DFT results

Compound	Symmetry	Case	Functional	Calculated band gap [eV]
tungsten diarsenide	C2/m	+2.4% (100) biaxial strain	vdW-DF	0.00